First-principles data

monoclinic InCsTe3 [#14] | DFT (LDA) (remark: doubtful: it includes the strain energy of another functional's geometry) | formation energy per atom: -0.56 eV/atom
triclinic Ga2In4As3P3 [#1] | DFT-r2SCAN | formation energy per atom: -0.39 eV/atom
monoclinic ordered Hg0.5Zn0.5S [#3] | DFT-PBEsol | formation energy per atom: -0.36 eV/atom
SnPbPt2S3Se5, sheet | MS2 (remark: doubtful: it includes the strain energy of another functional's geometry) | formation energy per atom: -0.31 eV/atom
tetragonal IrO2 [#136] | DFT-PBEsol | formation energy per atom: -0.88 eV/atom [expt.: formation enthalpy -241.5 kJ/mol (298 K)]
monoclinic ordered Hf0.8Ti0.2Se2 [#12], atomically thin sheet, 1L | PET-MAD-S 1.6+D3(BJ) (machine-learned potential) | formation energy per atom: -1.40 eV/atom
orthorhombic TiZnO2Cl2 [#25] | PBE+D3(BJ) | formation energy per atom: -2.00 eV/atom
Mg2TiGeO6 [R3] | DFT-PBE | formation energy per atom: -2.46 eV/atom